First-principles data

MACE-MPA-0 (machine-learned potential) predicts that Hf$_{2}$O$_{8}$Sr$_{2}$Zr (space group C2/m, No. 12) has a transverse speed of sound in a polycrystal of 2.614 km/s and an elastic Debye temperature of 348.5 K.
PET-MAD-S 1.6 (machine-learned potential) predicts that BrClF$_{2}$RbSc (space group I4/mmm, No. 139) has a transverse speed of sound in a polycrystal of 2.596 km/s and an elastic Debye temperature of 297.1 K.
PBEsol predicts that CuKS (space group Cmcm, No. 63) has a transverse speed of sound in a polycrystal of 2.879 km/s and an elastic Debye temperature of 344.8 K.
Stillinger-Weber (force field) gives Cd2Hg2SSeTe2 (space group Amm2) a transverse speed of sound in a polycrystal of 1.727 km/s and an elastic Debye temperature of 185.3 K.
PBEsol predicts that Al4P3As (space group I-42m) has a transverse speed of sound in a polycrystal of 4.026 km/s and an elastic Debye temperature of 483.4 K.
optPBE-vdW predicts that MoPt$_{2}$W (space group Pmmm, No. 47) has a transverse speed of sound in a polycrystal of 2.799 km/s and an elastic Debye temperature of 371.3 K.
PET-OMat-S (machine-learned potential) gives Au$_{2}$InSn$_{7}$ (space group P1, No. 1) a transverse speed of sound in a polycrystal of 1.165 km/s and an elastic Debye temperature of 131.9 K.
PBEsol predicts that AsB$_{4}$PSb$_{2}$ (space group R3m, No. 160) has a transverse speed of sound in a polycrystal of 4.414 km/s and an elastic Debye temperature of 584.6 K.